Calculated properties

EuLiTeH (space group No. 129) was studied in r2SCAN, where its Debye temperature from elastic constants equals 253.6 K.

Within SevenNet-0 (machine-learned potential), LaYFe2C4 (space group No. 1) (1 + 1 superlattice) is found to have a Debye temperature from elastic constants of 423.1 K.

Cr2FeGa (space group No. 71) was studied in SevenNet-0 (machine-learned potential), where its Debye temperature from elastic constants equals 437.3 K.

Pt2AuZn (space group No. 123) was studied in PBEsol, where its Debye temperature from elastic constants equals 249.9 K.

Within SevenNet-l3i5 (machine-learned potential), Hf2ZrTiC2Si2 (space group No. 6) (1 + 1 superlattice) is found to have a Debye temperature from elastic constants of 450.8 K.

WNi4 (space group No. 71) was studied in MACE-MPA-0 (machine-learned potential), where its Debye temperature from elastic constants equals 400.4 K.

Within PET-OMat-S (machine-learned potential), Mg2Rh2Ga3 (space group No. 12) is found to have a Debye temperature from elastic constants of 306.4 K.

Within PBEsol, MgAlY6C2 (space group No. 123) (1 + 1 superlattice) is found to have a Debye temperature from elastic constants of 401.9 K.

Ag2Sb2TeSe (space group No. 26) (1 + 1 superlattice) was studied in PET-OMat-S (machine-learned potential), where its Debye temperature from elastic constants equals 136.0 K.

Within MACE-MPA-0 (machine-learned potential), Ti2Ni3 (space group No. 63) is found to have a Debye temperature from elastic constants of 364.2 K.

Within r2SCAN, Si2SnGe (space group No. 115) (3 + 3 superlattice) is found to have a Debye temperature from elastic constants of 393.2 K.

La2Rh2Pd2BiSbAs2 (space group P4mm) (1 + 1 superlattice) was studied in MACE-MPA-0 (machine-learned potential), where its Debye temperature from elastic constants equals 219.3 K.

Co2CuSn (space group Amm2) was studied in PET-OMat-S (machine-learned potential), where its Debye temperature from elastic constants equals 331.6 K.

BaSrCaMgCd2Sb2As2 (space group No. 8) (1 + 1 superlattice) was studied in MACE-MPA-0 (machine-learned potential), where its Debye temperature from elastic constants equals 217.4 K.

Fe6SiGe (space group No. 200) (1 + 1 superlattice) was studied in PET-OMat-S (machine-learned potential), where its Debye temperature from elastic constants equals 473.4 K.

Cd4CoCu3 (space group No. 123) was studied in r2SCAN (remark: doubtful), where its Debye temperature from elastic constants equals 254.3 K.

Within SevenNet-l3i5 (machine-learned potential), ScHf2P (space group Cmcm) is found to have a Debye temperature from elastic constants of 248.2 K.

K2ScInO4 (space group No. 164) (1 + 1 superlattice) was studied in SevenNet-0 (machine-learned potential), where its Debye temperature from elastic constants equals 449.4 K.

Cu3FeSe2S2 (space group Cmm2) (1 + 1 superlattice) was studied in SevenNet-l3i5 (machine-learned potential), where its Debye temperature from elastic constants equals 184.2 K.

Au3GaTe2Se2 (space group No. 42) (1 + 1 superlattice) was studied in PET-OMat-S (machine-learned potential), where its Debye temperature from elastic constants equals 137.7 K.

Ag2PbSe3 (space group No. 36) was studied in MACE-MPA-0 (machine-learned potential), where its Debye temperature from elastic constants equals 112.7 K.

Within r2SCAN, LaCoInGaBi (space group No. 25) (2 + 2 superlattice) is found to have a Debye temperature from elastic constants of 209.6 K.

Within MACE-MPA-0 (machine-learned potential), Hf2Ti2PdCu (space group No. 65) (1 + 1 superlattice) is found to have a Debye temperature from elastic constants of 269.7 K.

LaSc3As2P2 (space group Cmmm) (1 + 1 superlattice) was studied in MACE-MPA-0 (machine-learned potential), where its Debye temperature from elastic constants equals 396.6 K.

AgCuAl2Se2Te2 (space group No. 5) was studied in PET-OMat-S+D3(BJ) (machine-learned potential), where its Debye temperature from elastic constants equals 218.1 K.

Within r2SCAN, Zr2PdAuGa2 (space group No. 164) (2 + 2 superlattice) is found to have a Debye temperature from elastic constants of 308.5 K.

Within PBEsol, Pd2Pt2NiCu3 (space group No. 99) (1 + 1 superlattice) is found to have a Debye temperature from elastic constants of 319.5 K.

AgAuIn4 (space group No. 187) (1 + 1 superlattice) was studied in PET-OMAD-S (machine-learned potential), where its Debye temperature from elastic constants equals 136.6 K.

LaYTa2O8 (space group No. 8) (1 + 1 superlattice) was studied in SevenNet-l3i5 (machine-learned potential), where its Debye temperature from elastic constants equals 400.2 K.

RuPt4Au (space group No. 38) was studied in PET-OMat-S (machine-learned potential), where its Debye temperature from elastic constants equals 214.2 K.

Within PBEsol+U, CsScO2 (space group No. 166) is found to have a Debye temperature from elastic constants of 426.8 K.

Within r2SCAN, CsKBa2Sb2 (space group No. 187) (2 + 2 superlattice) is found to have a Debye temperature from elastic constants of 168.9 K.